Simulation summary

WC gives K2MgGeSe4 (space group I-42m) a me* of 0.55 m_0.